Task: estimate the r2SCAN+rVV10//rev-vdW-DF2 result for OCHNCHO(a) → OCHNCO(a) + H(a) on the Cu(111) facet (remark: not checked against measurements).
Answer: reaction energy with each species adsorbed separately 0.86 eV

Q: What does optB88-vdW//r2SCAN+rVV10 give for the reaction Ru(tmm)(CO)3 → Ru(tmm)(CO)2* + CO* (Ru(tmm)(CO)3 = tricarbonyl(trimethylenemethane)ruthenium) at a full inhibitor layer of aniline (bound by aniline → C6H6N* + ½ H2; 2.0 per nm²) on bare (0001) face of cobalt (A = 1.47 nm² per cell) (remark: not checked against measurements; the inhibitors move aside, over an unknown barrier)?
A: The energy change of reaction from isolated reactants to adsorbed products is -2.23 eV.

Q: What does rev-vdW-DF2 give for W(OH)Cl4* → WOCl4* + H* on the Si-terminated tetragonal WSi2(112) surface (remark: this method puts whole depositions too far uphill; the surface itself rearranges)?
A: The reaction energy with each species adsorbed separately is -0.50 eV.

Task: estimate the ωB97M-V//r2SCAN+rVV10 result for the reaction O-H* + O-InMe2* → (O)2InMe* + CH4 (later ligand exchange; following O-H* + InMe3 → O-InMe2* + CH4; the grafted In is bonded to one O and one OH of the surface) on hydroxylated bixbyite In2O3(111), with 3.4 bridging OH per nm² (1.78 nm² cell) (remark: not checked against measurements).
Answer: reaction energy ΔE_r to the isolated products 1.00 eV, reaction energy to the separated products at the best site found 0.78 eV, ΔE_r to the adsorbed product state, prior to desorption 0.80 eV and product desorption energy 0.20 eV

Q: What does optB88-vdW//r2SCAN+rVV10 give for the reaction MoF6 → MoF5* + F* at a full inhibitor layer of butanethiol (bound by BuSH → C4H9* + S* + ½ H2; 2.7 per nm²), less one molecule per cell, on bare W(110) (1.48 nm² cell) (remark: not checked against measurements)?
A: The energy change of reaction from isolated reactants to adsorbed products is -3.82 eV.

Task: estimate the r2SCAN+rVV10 result for the reaction OH* + EtOH → OEt* + H2O (EtOH = ethanol) on amorphous SiO2 with 4.1 OH per nm² (1.45 nm² cell) (remark: not checked against measurements; one patch of a glass that a learned potential made; the slab has a lower form).
Answer: overall reaction energy, separated reactants to separated products -0.16 eV

Task: estimate the rev-vdW-DF2 result for the reaction Ti(N(CH3)2)2(NH2)Cl2* → Ti(N(CH3)2)2Cl2* + NH2* on N/Ti-terminated TiN(100) (remark: this method puts whole depositions too far uphill).
Answer: reaction energy with each species adsorbed separately 0.36 eV

Q: What does RPBE//rev-vdW-DF2 give for SiI2CH3* dissociation to CH3* and SiI2* on the silicon-terminated hexagonal MoSi2(10-11) surface (remark: not checked against measurements; the surface itself rearranges)?
A: The reaction energy with each species adsorbed separately is -0.44 eV.